Calculated properties

Compound  Space group  Theory  Remark  Result
Mg2Pd6P  Immm  DFT (r2SCAN)  -  width of hyperbolic range 0.00 eV; mean interband ε2 from 800 to 2500 nm 42
Ca2YZn9  R-3m  DFT (r2SCAN)  -  resistivity times mean free path along worst axis 14.9 ×10⁻¹⁶ Ω m²
Cs2Sb2OF10  P2/c, No. 13  DFT (r2SCAN)  elastically unstable  elastic constant (C11) 32.6 GPa; elastic constant (C12) 8.2 GPa; elastic constant (C13) 11.0 GPa; elastic constant (C22) 21.8 GPa; elastic constant (C23) 13.0 GPa; elastic constant (C33) 28.6 GPa
hafnium cobalt nickel phosphide (Hf4CoNiP2)  Pm, No. 6  DFT (r2SCAN)  -  mean Bader charge (Hf) 1.54 e; mean Bader charge (Co) -1.43 e; mean Bader charge (Ni) -1.38 e; mean Bader charge (P) -1.67 e
YbAgF4  I4/mcm  hybrid DFT (HSE06)  -  calculated least direct gap 3.79 eV
Hf-Cu-Al compound Hf6CuAl2  P-62m, No. 189  DFT (r2SCAN)  -  states at the Fermi level 0.72 per eV per atom
actinium titanium vanadium sulfide (Ac2TiVS6)  P2_1/c, No. 14  DFT (r2SCAN)  -  mean spins with what they induce (V) 2.87 μB
TiVGaC  P-6m2  DFT (r2SCAN)  -  absorption of a small sphere in water (400 to 700 nm) 12 μm²/μm³; absorption of a small sphere in water (700 to 1350 nm) 4.8 μm²/μm³
AgGe2BO6  C2/c, No. 15  DFT (r2SCAN)  -  electrons per atom (filled shells, B 2p) 1.0; band centre from the valence band top (filled shells, B 2p) -6.44 eV; electrons per atom (filled shells, O 2p) 5.0; band centre from the valence band top (filled shells, O 2p) -3.97 eV
GaAsO4  C222_1, No. 20  DFT (r2SCAN)  -  electrons per atom (filled shells, As 4p) 1.2; band centre from the valence band top (filled shells, As 4p) -4.24 eV; electrons per atom (filled shells, O 2p) 4.9; band centre from the valence band top (filled shells, O 2p) -1.89 eV
mercury indium protactinium iodide (Hg2In2PaI6)  C2/m, No. 12  r2SCAN+rVV10  -  mean Bader charge (Hg) -0.03 e; mean Bader charge (In) 0.66 e; mean Bader charge (Pa) 2.06 e; mean Bader charge (I) -0.55 e
La-Cu-Al compound La2Cu5Al12  R-3m, No. 166  DFT (r2SCAN)  -  mean Bader basin volume (La) 22.3 Å³; mean Bader basin volume (Cu) 17.7 Å³; mean Bader basin volume (Al) 15.2 Å³
Ta6Ru5Rh  C2/m  DFT (r2SCAN)  -  absorption of a small sphere in water (400 to 700 nm) 8.0 μm²/μm³; absorption of a small sphere in water (700 to 1350 nm) 3.8 μm²/μm³
Tl3Y3NpS8  R-3m  r2SCAN+rVV10 shifted to the HSE06 gap  -  refractive index at 589 nm (across c) 2.60; refractive index at 589 nm (along c) 2.59
sodium lead scandium fluoride (NaPbScF6)  P-31c, No. 163  DFT (r2SCAN)  -  distance to the next valence band 0.50 eV
Ca-Mg-Au-Ga compound CaMgAu2Ga2  P-3m1, No. 164  DFT (r2SCAN)  -  nearest neighbours (Au–Ga) 2.56 Å; nearest neighbours (Mg–Au) 2.93 Å; nearest neighbours (Ca–Ga) 3.27 Å